Simulation summary

Si2CGe in P3m1, Bi dopant on a Ge site (Bi_Ge), site fraction 1/9 | PET-OMat-S (machine-learned potential) | energy of substitution 2.55 eV
TiSi in Cmmm, (100) surface, 7.2 Å film | PBEsol | mean nearest-neighbor separation 2.621 Å | z_max − z_min of the slab's atomic positions 5.482 Å | shortest interatomic distance 2.590 Å